Calculated properties

TaSnSe2 (P63/mmc) by r2SCAN meta-GGA -> E_f -0.68 eV/atom